Simulation summary

## the reaction CH3OH* → CH2OH* + H* on Ru(0001) precovered with 1.3 (EtCp) per nm², 1.59 nm² cell
RPBE//rev-vdW-DF2 results
E$_{TS}$ − E$_{IS}$, with the adsorbed reactant as initial state: 1.05 eV
E$_a$ of the reverse step, with the products adsorbed apart as the reference: 0.63 eV